We ran PBEsol on tetragonal CuInGeSe4 in I-4 ((001) biaxial strain, ε∥ = +2%, ε⊥ = 0) (remark: doubtful) and found that its mean in-plane stress (negative in compression) is 1.509 GPa.

We ran PBE on tetragonal Ba2NbSnO6 in P4/mmm ((001) in-plane biaxial strain of -1.5%) and found that its mean in-plane stress (negative in compression) is -4.613 GPa.

When BaB2ZrO6 in R-3 (-3% biaxial strain in the (0001) plane, other dimensions held) is calculated with PBEsol, the mean in-plane stress (negative in compression) is -10.88 GPa.

When tetragonal Sn2Si3Ge5 in I-4m2 ((001) in-plane biaxial strain of -2.4%) is calculated with PBEsol, the mean in-plane stress (negative in compression) is -3.129 GPa.